First-principles data

The (10-10) surface of Ta2CoAl3 (P63/mmc) (13.2 Å film) was studied in PBEsol, where its average nearest-neighbor distance ⟨d_NN⟩ equals 2.553 Å, its film thickness (nucleus to nucleus) equals 11.92 Å and its minimum interatomic distance equals 2.414 Å.

Within r²SCAN, the (110) surface of CaAuAgIn (F-43m) (7.3 Å film) is found to have an average nearest-neighbor distance ⟨d_NN⟩ of 2.875 Å, a film thickness (nucleus to nucleus) of 5.835 Å and a minimum interatomic distance of 2.818 Å.

The (10-10) facet of RuTi5 (P6_3/mmc) (4.7 Å slab) was studied in r²SCAN, where its average nearest-neighbor distance ⟨d_NN⟩ equals 2.535 Å, its film thickness (nucleus to nucleus) equals 3.171 Å and its minimum interatomic distance equals 2.493 Å.

Within r²SCAN, the (100) facet of PtMg2SrGe (I4mm) (4.4 Å slab) is found to have an average nearest-neighbor distance ⟨d_NN⟩ of 2.601 Å, a film thickness (nucleus to nucleus) of 3.284 Å and a minimum interatomic distance of 2.393 Å.

Within HSE06, the (100) facet of Zn5MgO6 (C2/m) (19.1 Å slab) is found to have an average nearest-neighbor distance ⟨d_NN⟩ of 2.120 Å, a film thickness (nucleus to nucleus) of 17.08 Å and a minimum interatomic distance of 2.105 Å.

Within PBEsol, the (10-11) surface of HgAs2 (P-3m1) (13.9 Å film) is found to have an average nearest-neighbor distance ⟨d_NN⟩ of 2.633 Å, a film thickness (nucleus to nucleus) of 13.41 Å and a minimum interatomic distance of 2.484 Å.

Within r²SCAN, the (110) facet of Pt3Co (P4/mmm) (7.7 Å slab) is found to have an average nearest-neighbor distance ⟨d_NN⟩ of 2.613 Å, a film thickness (nucleus to nucleus) of 5.755 Å and a minimum interatomic distance of 2.553 Å.

Within r²SCAN, the (001) facet of Sn2Lu (Cmcm) (4.3 Å slab) is found to have an average nearest-neighbor distance ⟨d_NN⟩ of 2.985 Å, a film thickness (nucleus to nucleus) of 2.507 Å and a minimum interatomic distance of 2.858 Å.

Within r²SCAN, the (010) surface of TaW3Mo4 (Immm) (11.2 Å film) is found to have an average nearest-neighbor distance ⟨d_NN⟩ of 2.693 Å, a film thickness (nucleus to nucleus) of 9.029 Å and a minimum interatomic distance of 2.663 Å.

Within PBEsol, the (100) facet of PbFCl-type TbOCl (5.8 Å slab) is found to have an average nearest-neighbor distance ⟨d_NN⟩ of 2.407 Å, a film thickness (nucleus to nucleus) of 4.040 Å and a minimum interatomic distance of 2.161 Å.

The (010) surface of Zr8CN2 (C2/m) (3.8 Å film) was studied in r²SCAN, where its average nearest-neighbor distance ⟨d_NN⟩ equals 2.130 Å, its film thickness (nucleus to nucleus) equals 3.014 Å and its minimum interatomic distance equals 2.070 Å.

Within PBEsol, the (10-10) surface of Sr3P2 (P-3m1) (17.6 Å film) is found to have an average nearest-neighbor distance ⟨d_NN⟩ of 2.975 Å, a film thickness (nucleus to nucleus) of 16.07 Å and a minimum interatomic distance of 2.916 Å.

A (100)-oriented film of AuNiPdTi (approx. thickness 8 Å, Cu instead of the outermost Au) was studied in PBEsol, where its average nearest-neighbor distance ⟨d_NN⟩ equals 2.576 Å, its vertical distance between the top and bottom atoms equals 5.670 Å and its nearest-neighbor distance between a substituted site and the rest of the film equals 2.620 Å.

The (110) facet of GaSrBa2 (P4/mmm) (5.8 Å slab) was studied in r²SCAN, where its average nearest-neighbor distance ⟨d_NN⟩ equals 3.536 Å, its film thickness (nucleus to nucleus) equals 3.110 Å and its minimum interatomic distance equals 3.330 Å.

The (001) surface of Cu8Sn (I4/mmm) (3.7 Å film) was studied in r²SCAN, where its average nearest-neighbor distance ⟨d_NN⟩ equals 2.466 Å, its film thickness (nucleus to nucleus) equals 2.649 Å and its minimum interatomic distance equals 2.437 Å.

The (100) facet of Pt2LaMg2 (I4/mmm) (8.1 Å slab) was studied in r²SCAN, where its average nearest-neighbor distance ⟨d_NN⟩ equals 2.714 Å, its film thickness (nucleus to nucleus) equals 6.417 Å and its minimum interatomic distance equals 2.600 Å.

The (010) surface of HgZn3Te4 (Cm) (8.7 Å film) was studied in HSE06, where its average nearest-neighbor distance ⟨d_NN⟩ equals 2.635 Å, its film thickness (nucleus to nucleus) equals 7.329 Å and its minimum interatomic distance equals 2.598 Å.

Within PBEsol, the (110) facet of RhMnHf2 (P4/mmm) (11.2 Å slab) is found to have an average nearest-neighbor distance ⟨d_NN⟩ of 2.688 Å, a film thickness (nucleus to nucleus) of 9.059 Å and a minimum interatomic distance of 2.621 Å.

Within r²SCAN, the (001) facet of GaSb (P4_2/mnm) (4.3 Å slab) is found to have an average nearest-neighbor distance ⟨d_NN⟩ of 2.588 Å, a film thickness (nucleus to nucleus) of 2.745 Å and a minimum interatomic distance of 2.588 Å.

Within r²SCAN, the (100) facet of Rh2CaGe2 (P4/nmm) (8.4 Å slab) is found to have an average nearest-neighbor distance ⟨d_NN⟩ of 2.563 Å, a film thickness (nucleus to nucleus) of 6.640 Å and a minimum interatomic distance of 2.397 Å.

Within HSE06, the (10-10) facet of Cd3SSe2 (P6_3mc) (3.7 Å slab) is found to have an average nearest-neighbor distance ⟨d_NN⟩ of 2.521 Å, a film thickness (nucleus to nucleus) of 2.161 Å and a minimum interatomic distance of 2.457 Å.

The (11-20) facet of AuPd3Mg4 (R-3m) (4.5 Å slab) was studied in r²SCAN, where its average nearest-neighbor distance ⟨d_NN⟩ equals 2.684 Å, its film thickness (nucleus to nucleus) equals 2.554 Å and its minimum interatomic distance equals 2.653 Å.

A (001)-oriented film of Mo (approx. thickness 8 Å, Nb instead of the outermost Mo) was studied in PBEsol, where its average nearest-neighbor distance ⟨d_NN⟩ equals 2.519 Å, its vertical distance between the top and bottom atoms equals 7.338 Å and its nearest-neighbor distance between a substituted site and the rest of the film equals 2.417 Å.

The (010) facet of CuRh5Y6 (Cmmm) (14.3 Å slab) was studied in r²SCAN, where its average nearest-neighbor distance ⟨d_NN⟩ equals 2.883 Å, its film thickness (nucleus to nucleus) equals 12.29 Å and its minimum interatomic distance equals 2.769 Å.

The (110) surface of MnCo4Ga5 (P4/mmm) (4.0 Å film) was studied in PBEsol, where its average nearest-neighbor distance ⟨d_NN⟩ equals 2.464 Å, its film thickness (nucleus to nucleus) equals 2.725 Å and its minimum interatomic distance equals 2.432 Å.

A (010)-oriented film of InNb2Ti2 (≈11-Å-thick layer with the outermost In substituted by Sn, indices in the ordered crystal's lattice basis) was studied in PBEsol, where its average nearest-neighbor distance ⟨d_NN⟩ equals 2.697 Å, its vertical distance between the top and bottom atoms equals 8.929 Å and its nearest-neighbor distance between a substituted site and the rest of the film equals 2.923 Å.

Within PBEsol, the (001) facet of rocksalt UAs (8.5 Å slab) is found to have an average nearest-neighbor distance ⟨d_NN⟩ of 2.784 Å, a film thickness (nucleus to nucleus) of 5.973 Å and a minimum interatomic distance of 2.717 Å.

Within r²SCAN, the (10-10) facet of Ir3Ti (P6_3/mmc) (9.5 Å slab) is found to have an average nearest-neighbor distance ⟨d_NN⟩ of 2.654 Å, a film thickness (nucleus to nucleus) of 7.644 Å and a minimum interatomic distance of 2.626 Å.

The (001) facet of FeAs4 (C2/m) (4.6 Å slab) was studied in PBEsol, where its average nearest-neighbor distance ⟨d_NN⟩ equals 2.306 Å, its film thickness (nucleus to nucleus) equals 3.199 Å and its minimum interatomic distance equals 2.297 Å.

A 2D form of ZrSe2I2 (C2/m) (number of layers: 3) was studied in HSE06+D3, where its average nearest-neighbor distance ⟨d_NN⟩ equals 2.649 Å, its vertical distance between the top and bottom atoms equals 18.68 Å and its mean layer spacing equals 7.211 Å.

A (10-10)-oriented film of CaBa5 (thickness ≈ 13 Å, indexed as {11-20} in the underlying hexagonal cell, Mg substituted for the outermost Ba) was studied in PBEsol, where its average nearest-neighbor distance ⟨d_NN⟩ equals 3.494 Å, its vertical distance between the top and bottom atoms equals 8.983 Å and its nearest-neighbor distance between a substituted site and the rest of the film equals 3.404 Å.

Within PBEsol, a (110)-oriented film of Zn3Ni2Pd (approx. thickness 8 Å, Mn instead of the outermost Ni) is found to have an average nearest-neighbor distance ⟨d_NN⟩ of 2.508 Å, a vertical distance between the top and bottom atoms of 6.428 Å and a nearest-neighbor distance between a substituted site and the rest of the film of 2.476 Å.